Formula, Case, Theory, Remark, Result
cleavage of the Si-H bond of SiH(CH3)2-H (a cluster model of hydrogen-rich SiC or SiCO) by OH⁻ in aqueous solution, "with 3 extra explicit water molecules and 1 M etchant, via an associative route", LC-ωPBE-D3(BJ)/SMD//B3LYP-D4, this method missed its lab check, largest free energy barrier at 25 °C measured from the reactants or any preceding minimum 83.2 kJ mol⁻¹; common logarithm of the transition-state theory (TST) rate per bond per second in 1 molar etchant at 25 °C -1.8
aqueous cleavage of the Si-O bond of Si(OSi(OH)3)2(OH)-OSi(OH)3 (a cluster model of SiO2) by H3PO4, "with 3 extra explicit water molecules and 1 M etchant, via an associative route", LC-ωPBE-D3(BJ)/SMD//B3LYP-D4, this method missed its lab check, largest free energy barrier at 25 °C measured from the reactants or any preceding minimum 66.8 kJ mol⁻¹; common logarithm of the transition-state theory (TST) rate per bond per second in 1 molar etchant at 25 °C 1.1
aqueous-phase Sc–N bond scission by HF + H3O⁺ in the ScN model cluster ScF2(H2O)-NHSc(OH)2(H2O), "1 M pre-complexed etchant, +3 explicit H2O, new metal-ligand bond forms first", PBE0-D3(BJ)/SMD//B3LYP-D4, "this method missed its lab check; the metal has fewer neighbors than in many solids, so may react far more easily than its film; the metal may hold too few waters; ωB97M-V's barriers on metals are below measured ones; forms with a further bridge, which can be much lower, were left out", largest free energy barrier at 25 °C measured from the reactants or any preceding minimum 48.7 kJ mol⁻¹; log10(k_Eyring/s⁻¹) per bond at 25 °C with 1 mol/L pre-associated etchant 4.3
"breaking of the Hf-O bond in a cluster model of HfO2, Hf(OH)3-OHf(OH)3, on reaction with HF2⁻ in the aqueous phase", "no explicit water beyond the model, etchant concentration 1 mol·L⁻¹, initial binding of the new group at the metal", ωB97M-V/SMD//B3LYP-D4, "this method missed its lab check; a lower path may exist; the metal has fewer neighbors than in many solids, so may react far more easily than its film; the metal may hold too few waters; with so few waters the barrier may be far off; ωB97M-V's barriers on metals are below measured ones; forms with a further bridge, which can be much lower, were left out", largest free energy barrier at 25 °C measured from the reactants or any preceding minimum 58.3 kJ mol⁻¹; common logarithm of the transition-state theory (TST) rate per bond per second in 1 molar etchant at 25 °C 2.6
aqueous silicon–hydrogen bond oxidation in the SiH(GeH3)(OH)–H cluster model of SiGe with HO2⁻ as the oxidizing agent, "reactants plus 3 explicit H2O, etchant conc. 1 M, multistep oxidative route", PBE0-D3(BJ)/SMD//B3LYP-D4, this method missed its lab check, largest free energy barrier at 25 °C measured from the reactants or any preceding minimum 53.5 kJ mol⁻¹; common logarithm of the transition-state theory (TST) rate per bond per second in 1 molar etchant at 25 °C 3.4
cleavage of the Si–O bond by HF in water for the SiF3-OSiH3 cluster model of SiO2, "etchant 1 mol dm⁻³, 1 additional explicit solvent water, associative mechanism", PBE0-D3(BJ)/SMD//B3LYP-D4, this method missed its lab check, largest free energy barrier at 25 °C measured from the reactants or any preceding minimum 66.2 kJ mol⁻¹; common logarithm of the transition-state theory (TST) rate per bond per second in 1 molar etchant at 25 °C 1.2
acid hydrolysis of the Si-O bond in the SiH(CH3)2-OSiH3 cluster model of a silylated oxide or low-k film by H3O⁺ in aqueous solution, "with 3 extra explicit water molecules and 1 M etchant, via an associative route", r2SCAN-D4/SMD//B3LYP-D4, "this method missed its lab check; probably too high, as the hydronium must stay beside the bond", largest free energy barrier at 25 °C measured from the reactants or any preceding minimum 89.0 kJ mol⁻¹; common logarithm of the transition-state theory (TST) rate per bond per second in 1 molar etchant at 25 °C -2.8
aqueous hydrolysis of the Si–O bond in the Sn silicate model cluster Si(OH)3-OSn(OH)3 with the assistance of H3PO4, "with 3 extra explicit water molecules and 1 M etchant, via an associative route", r2SCAN-D4/SMD//B3LYP-D4, "this method missed its lab check; the metal has fewer neighbors than in many solids, so may react far more easily than its film; the metal may hold too few waters; forms with a further bridge, which can be much lower, were left out", largest free energy barrier at 25 °C measured from the reactants or any preceding minimum 76.5 kJ mol⁻¹; common logarithm of the transition-state theory (TST) rate per bond per second in 1 molar etchant at 25 °C -0.6
solution-phase oxidation of the Si-Si linkage of SiF3-SiF3 (a molecular cluster representing silicon) by HO2⁻ in water, "reactants plus 3 explicit H2O, etchant conc. 1 M, multistep oxidative route", LC-ωPBE-D3(BJ)/SMD//B3LYP-D4, this method missed its lab check, largest free energy barrier at 25 °C measured from the reactants or any preceding minimum 50.1 kJ mol⁻¹; common logarithm of the transition-state theory (TST) rate per bond per second in 1 molar etchant at 25 °C 4.0
attack of aqueous OH⁻ that breaks the Si–Si bond of the Si cluster model SiH3-SiH3, "no explicit water beyond the model, etchant concentration 1 mol·L⁻¹, associative mechanism", ωB97M-V/SMD//B3LYP-D4, this method missed its lab check; the vibrations don't confirm a saddle; with so few waters the barrier may be far off, "largest free energy barrier at 25 °C measured from the reactants or any preceding minimum 27.8 kJ mol⁻¹; common logarithm of the transition-state theory (TST) rate per bond per second in 1 molar etchant at 25 °C 7.9; common logarithm of the per-bond second-order rate constant k_2 in L mol⁻¹ s⁻¹ (Eyring theory, 25 °C, infinite dilution) 7.9"
NH3-assisted hydrolysis of the Si–N bond in the silicon oxynitride cluster model Si(OSiH3)3-NHSiH3 in aqueous solution, "with 3 extra explicit water molecules and 1 M etchant, via an associative route", LC-ωPBE-D3(BJ)/SMD//B3LYP-D4, this method missed its lab check; ωB97M-V's Si-N barriers are far below those from measured etch rates, largest free energy barrier at 25 °C measured from the reactants or any preceding minimum 54.9 kJ mol⁻¹; common logarithm of the transition-state theory (TST) rate per bond per second in 1 molar etchant at 25 °C 3.2
wet-chemical Ge-Si bond oxidation in SiGe (Ge(SiH3)2(OH)-SiH3 cluster) by aqueous H2O2 containing NH3, "stepwise oxidation, alternative to the lowest path found, 3 added explicit waters, 1 M preassembled etchant", LC-ωPBE-D3(BJ)/SMD//B3LYP-D4, this method missed its lab check; the vibrations don't confirm a saddle; ωB97M-V's barriers for Ge and SiGe are far above those from measured etch rates, largest free energy barrier at 25 °C measured from the reactants or any preceding minimum 91.5 kJ mol⁻¹
the aqueous cleavage of the Si-H bond of Si-H on the dimer of a nine-atom cage cut from Si(100) and capped with H (a cluster model of silicon) by OH⁻ with N(CH3)4⁺, "3 further explicit waters, etchant at 1 mol/L, its parts already together, an alternative to the lowest path found, associative path", PBE0-D3(BJ)/SMD//B3LYP-D4, this method missed its lab check, largest free energy barrier at 25 °C measured from the reactants or any preceding minimum 61.1 kJ mol⁻¹
aqueous cleavage of the Ti-N bond of Ti(NH2)3-NHTi(NH2)3 (a cluster model of a nitrogen-rich nitride of Ti) by HF2⁻, "1 M etchant, 3 more waters treated explicitly, bond from the metal to the incoming group forms first", PBE0-D3(BJ)/SMD//B3LYP-D4, "this method missed its lab check; rough, as its top isn't a saddle; the metal has fewer neighbors than in many solids, so may react far more easily than its film; the metal may hold too few waters; ωB97M-V's barriers on metals are below measured ones; forms with a further bridge, which can be much lower, were left out", Gibbs free energy of activation ΔG‡ at 25 °C for the greatest climb from the reactants or any previously reached minimum (whether or not on the path) 39.1 kJ mol⁻¹; common logarithm of the transition-state theory (TST) rate per bond per second in 1 molar etchant at 25 °C 5.9
aqueous cleavage of the Ge-O bond of Ge(GeH3)3-OH (a cluster model of germanium) by F⁻, "3 additional explicit waters, etchant concentration 1 mol/L, associative mechanism, alternative to the lowest-energy path located", LC-ωPBE-D3(BJ)/SMD//B3LYP-D4, "this method missed its lab check; rough, as a constrained structure stands in for a saddle", largest free energy barrier at 25 °C measured from the reactants or any preceding minimum 93.7 kJ mol⁻¹
oxidation of the Si–Si bond in the silicon cluster model SiH(SiH3)(OH)-SiH3 by ClO⁻ in aqueous solution, "1 M etchant, 3 extra explicit solvent waters, competing path to the lowest found, oxidation in multiple steps", PBE0-D3(BJ)/SMD//B3LYP-D4, "this method missed its lab check; only the oxidant's O transfer was searched, and its Cl transfer may be much faster", largest free energy barrier at 25 °C measured from the reactants or any preceding minimum 41.3 kJ mol⁻¹
Si–N bond cleavage in the silicon nitride cluster model Si(NH2)2(OH)-NH2 by HF with H3PO4 in aqueous solution, "1 M pre-complexed etchant, +3 explicit H2O, associative route, alternative to the lowest route found", ωB97M-V/C-PCM//B3LYP-D4, this method missed its lab check; ωB97M-V's Si-N barriers are far below those from measured etch rates, largest free energy barrier at 25 °C measured from the reactants or any preceding minimum 56.9 kJ mol⁻¹
neutral aqueous hydrolysis of GaF2(H2O)–NHGa(OH)2(H2O) (a cluster mimicking GaN) at the Ga–N bond, "+3 explicit H2O, pure H2O, hydrolysis", ωB97M-V/SMD//B3LYP-D4, "this method missed its lab check; the metal has fewer neighbors than in many solids, so may react far more easily than its film; the metal may hold too few waters; ωB97M-V's barriers on metals are below measured ones; forms with a further bridge, which can be much lower, were left out", largest free energy barrier at 25 °C measured from the reactants or any preceding minimum 56.6 kJ mol⁻¹; log10(k_Eyring/s⁻¹) per bond at 25 °C in pure water 2.9
cleavage of the Si–N bond in the silicon nitride model cluster Si(NHSiH3)2(NH2)-NH2 by aqueous OH⁻ in the presence of N(CH3)4⁺, associative route in 1 M pre-associated etchant with 3 extra explicit solvent waters, ωB97M-V/SMD//B3LYP-D4, this method missed its lab check; ωB97M-V's Si-N barriers are far below those from measured etch rates, largest free energy barrier at 25 °C measured from the reactants or any preceding minimum 50.1 kJ mol⁻¹; log10(k_Eyring/s⁻¹) per bond at 25 °C with 1 mol/L pre-associated etchant 4.0
wet-chemical Si-H bond oxidation by aqueous PAA (peracetic acid) in a SiH(SiH3)F-H cluster representing silicon, "reactants plus 3 explicit H2O, etchant conc. 1 M, multistep oxidative route", ωB97M-V/SMD//B3LYP-D4, this method missed its lab check, "largest free energy barrier at 25 °C measured from the reactants or any preceding minimum 85.8 kJ mol⁻¹; common logarithm of the transition-state theory (TST) rate per bond per second in 1 molar etchant at 25 °C -2.2; common logarithm of the per-bond second-order rate constant k_2 in L mol⁻¹ s⁻¹ (Eyring theory, 25 °C, infinite dilution) -2.2"
the aqueous cleavage of the Si-C bond of Si(OH)2F-CH2SiH3 (a cluster model of SiC or SiCO) by NH2O⁻, "3 further explicit waters, etchant at 1 mol/L, associative path", ωB97M-V/SMD//B3LYP-D4, "this method missed its lab check; B3LYP-D4 and ωB97M-V disagree, so the saddle may be misplaced", "largest free energy barrier at 25 °C measured from the reactants or any preceding minimum 137.9 kJ mol⁻¹; common logarithm of the transition-state theory (TST) rate per bond per second in 1 molar etchant at 25 °C -11.4; common logarithm of the per-bond second-order rate constant k_2 in L mol⁻¹ s⁻¹ (Eyring theory, 25 °C, infinite dilution) -5.2"
the aqueous cleavage of the Si-N bond of Si(NHSiH3)F2-NHSiH3 (a cluster model of silicon nitride) by HO2⁻ (keeping its O-O bond), "3 further explicit waters, etchant at 1 mol/L, associative path", ωB97M-V/SMD//B3LYP-D4, this method missed its lab check; ωB97M-V's Si-N barriers are far below those from measured etch rates, largest free energy barrier at 25 °C measured from the reactants or any preceding minimum 46.4 kJ mol⁻¹; common logarithm of the transition-state theory (TST) rate per bond per second in 1 molar etchant at 25 °C 4.7
the aqueous cleavage of the Si-H bond of Si(SiH3)(OH)2-H (a cluster model of silicon) by HF2⁻ with NH4⁺, "3 further explicit waters, etchant at 1 mol/L, its parts already together, associative path", r2SCAN-D4/SMD//B3LYP-D4, this method missed its lab check, largest free energy barrier at 25 °C measured from the reactants or any preceding minimum 45.8 kJ mol⁻¹; log10(k_Eyring/s⁻¹) per bond at 25 °C with 1 mol/L pre-associated etchant 4.8
the aqueous oxidation of the Si-Si bond of SiF3-SiH2CH3 (a cluster model of carbon-doped silicon) by HO2⁻, "3 further explicit waters, etchant at 1 mol/L, multistep oxidation", r2SCAN-D4/SMD//B3LYP-D4, "this method missed its lab check; another path, with a much lower barrier, may be taken instead", largest free energy barrier at 25 °C measured from the reactants or any preceding minimum 19.1 kJ mol⁻¹; common logarithm of the transition-state theory (TST) rate per bond per second in 1 molar etchant at 25 °C 9.4
neutral aqueous hydrolysis of Sn(OH)F2–OSn(OH)3 (a cluster mimicking SnO2) at the Sn–O bond, "+3 explicit H2O, pure H2O, hydrolysis", r2SCAN-D4/SMD//B3LYP-D4, "this method missed its lab check; the metal has fewer neighbors than in many solids, so may react far more easily than its film; the metal may hold too few waters; ωB97M-V's barriers on metals are below measured ones; forms with a further bridge, which can be much lower, were left out", largest free energy barrier at 25 °C measured from the reactants or any preceding minimum 53.2 kJ mol⁻¹; log10(k_Eyring/s⁻¹) per bond at 25 °C in pure water 3.5
Si–Br bond-breaking reaction in water between HF and the Si(SiH3)3–Br cluster model of halogen-etched Si, "with 3 extra explicit water molecules and 1 M etchant, via an associative route", r2SCAN-D4/SMD//B3LYP-D4, this method missed its lab check, largest free energy barrier at 25 °C measured from the reactants or any preceding minimum 32.0 kJ mol⁻¹; common logarithm of the transition-state theory (TST) rate per bond per second in 1 molar etchant at 25 °C 7.2
Si–O bond cleavage by aqueous F⁻ in the low-k organosilicate cluster model Si(CH3)(OH)2-OSiH3, "no explicit water beyond the model, etchant concentration 1 mol·L⁻¹, associative mechanism", r2SCAN-D4/SMD//B3LYP-D4, this method missed its lab check; with so few waters the barrier may be far off, largest free energy barrier at 25 °C measured from the reactants or any preceding minimum 35.5 kJ mol⁻¹; common logarithm of the transition-state theory (TST) rate per bond per second in 1 molar etchant at 25 °C 6.6
"aqueous reaction Al(OH)2(H2O)-OSi(OH)3 + HBr (Al–O cleavage, Al silicate cluster model)", "1 M pre-complexed etchant, +3 explicit H2O, new metal-ligand bond forms first", r2SCAN-D4/SMD//B3LYP-D4, "this method missed its lab check; the metal has fewer neighbors than in many solids, so may react far more easily than its film; the metal may hold too few waters; ωB97M-V's barriers on metals are below measured ones; forms with a further bridge, which can be much lower, were left out", largest free energy barrier at 25 °C measured from the reactants or any preceding minimum 61.9 kJ mol⁻¹; log10(k_Eyring/s⁻¹) per bond at 25 °C with 1 mol/L pre-associated etchant 1.9
cleavage by aqueous HCl of the Ge–N bond in a GeF3-NHGe(OH)3 cluster modeling the oxidized surface of germanium nitride, associative route in 1 M pre-associated etchant with 3 extra explicit solvent waters, PBE0-D3(BJ)/SMD//B3LYP-D4, "this method missed its lab check; rough, as its top isn't a saddle", largest free energy barrier at 25 °C measured from the reactants or any preceding minimum 45.8 kJ mol⁻¹; log10(k_Eyring/s⁻¹) per bond at 25 °C with 1 mol/L pre-associated etchant 4.8
the aqueous cleavage of the Si-Si bond of Si(OH)3-Si(GeH3)3 (a cluster model of SiGe) by water, "3 further explicit waters, in pure water, an alternative to the lowest path found, associative path", LC-ωPBE-D3(BJ)/SMD//B3LYP-D4, this method missed its lab check, largest free energy barrier at 25 °C measured from the reactants or any preceding minimum 98.9 kJ mol⁻¹
the aqueous cleavage of the Si-Ge bond of SiH(GeH3)(OH)-GeH3 (a cluster model of SiGe) by HF2⁻ with NH4⁺, "3 further explicit waters, etchant at 1 mol/L, its parts already together, associative path", LC-ωPBE-D3(BJ)/SMD//B3LYP-D4, this method missed its lab check; ωB97M-V's barriers for Ge and SiGe are far above those from measured etch rates, largest free energy barrier at 25 °C measured from the reactants or any preceding minimum 74.0 kJ mol⁻¹; log10(k_Eyring/s⁻¹) per bond at 25 °C with 1 mol/L pre-associated etchant -0.2
the aqueous cleavage of the Ge-Si bond of GeH(OH)2-SiH3 (a cluster model of SiGe) by F⁻ with NH4⁺, "3 further explicit waters, etchant at 1 mol/L, its parts already together, associative path", r2SCAN-D4/SMD//B3LYP-D4, this method missed its lab check; ωB97M-V's barriers for Ge and SiGe are far above those from measured etch rates, largest free energy barrier at 25 °C measured from the reactants or any preceding minimum 133.2 kJ mol⁻¹; log10(k_Eyring/s⁻¹) per bond at 25 °C with 1 mol/L pre-associated etchant -10.5